Q: What does r²SCAN+SOC give for P substituting for Si (site 1 of 5) in SnSi9 [Cm] (1 in 27)?
A: The calculated maximum gap around the Fermi energy is 0.244 eV and the calculated HOMO-LUMO gap is 0.000 eV.

Q: What does evGW@r²SCAN give for thallium replacing indium (site 1 of 2) in indium orthovanadate-I (substituted fraction x = 1/4)?
A: The calculated maximum gap around the Fermi energy is 5.230 eV and the calculated HOMO-LUMO gap is 5.230 eV.

In the lab, PbS (Fm-3m) shows a band gap of 0.4 eV (galena).
Q: What does HSE give for galena (lead sulphide) [Fm-3m, #225]?
A: The calculated maximum gap around the Fermi energy is 0.828 eV and the calculated HOMO-LUMO gap is 0.828 eV.

Task: estimate the HSE result for ordered Cs0.5Rb0.5LaO2 [P-6m2, #187].
Answer: calculated maximum gap around the Fermi energy 4.451 eV and calculated HOMO-LUMO gap 4.451 eV